ωB97X-D3(BJ) run on gaseous Zr(NMe2)3(O2CH)⁻, doublet, anion of: tris(dimethylamido)(formato)zirconium (remark: the ion is at best metastable) finished: Hirshfeld charge on Zr = 0.54 e, algebraically smallest sum of Hirshfeld atomic charges over one N(CH₃)₂ ligand = -0.38 e, maximum dimethylamido ligand charge (Hirshfeld) = -0.36 e, net Hirshfeld charge on the coordinated HCOO = -0.42 e, Hirshfeld spin density on Zr = 0.77, Hirshfeld spin population of each N(CH₃)₂ group = 0.05
ωB97X-D3(BJ) run on gaseous Zr(vinyl)(NMe2)3⁺, doublet, rearranged, cation of: tris(dimethylamido)(vinyl)zirconium finished: Hirshfeld charge on Zr = 0.66 e, Hirshfeld spin density on Zr = 0.00